First-principles data

According to LAK, SnSiO4 [P-421m] has a volume of 9.9 Å³ per atom.